First-principles data

Formula	Symmetry	Case	Theory	Result
Ga₅NiEr	P4/mmm, No. 123	-	DFT-PBEsol	volumetric mass density 8.264 g/cm³; average nearest-neighbour interatomic distance 2.584 Å; lattice parameter along the a axis 4.167 Å; unit-cell edge length c 6.648 Å; average distance from the Er site to its 14 nearest neighbors 2.976 Å
thallium nitrite (TlNO₂)	P3₁21, No. 152	-1.2% isotropic strain within the (0001) plane	DFT-r2SCAN	average volume per atom 16.1 Å³/atom